Simulation summary

crystal & space group & case & method & result \\
\hline
Cs$_{2}$PdS$_{2}$ & Cmc2$_{1}$, orthorhombic & (100) biaxial strain, ε = -3.6% & HSE06 & calculated direct gap E$_{g}$,dir 2.487 eV; average in-plane stress (tensile positive) -2.739 GPa \\
SrBiF$_{5}$ & Immm, orthorhombic & - & r2SCAN & ΔH$_{f}$ -3.17 eV/atom \\
FeCo$_{9}$Pt$_{2}$ & P3m1, trigonal & - & PBEsol & unit-cell edge length a 2.563 Å; cell parameter along the c axis 24.31 Å; density 11.73 g/cm3; average nearest-neighbor distance ⟨d$_{NN}$⟩ 2.449 Å; minimum first-shell coordination distance d$_{min}$ of Fe 2.506 Å; maximum first-shell bond length around iron 2.663 Å \\
Ag$_{12}$Sn$_{2}$BiAs & I4/mmm, tetragonal & - & MACE-MPA-0 (machine-learned potential) & single-crystal elastic constant C44 20.15 GPa; Poisson's ratio (Hill) 0.398; aggregate compressional wave velocity V$_{P}$ 3.048 km/s; shear sound speed (polycrystalline) 1.254 km/s; elastic-constant Debye temperature T$_{D}$ 156.6 K \\